Crystal  Symmetry  System  Functional  Result
Ti2Cr2C3  C2/m  (001) surface, 9.6 Å film  PBEsol  density of states within about 0.2 eV of the Fermi level 0.658 states/eV per atom; spin polarisation near the Fermi level -4.05 %; largest spin moment on one atom 1.028 μB
Rb2Zn3O4  C2/c  neutral Zn interstitial, 36-atom cell, from the pure elements  MACE-MPA-0+D3(BJ) (machine-learned potential)  formation energy 2.97 eV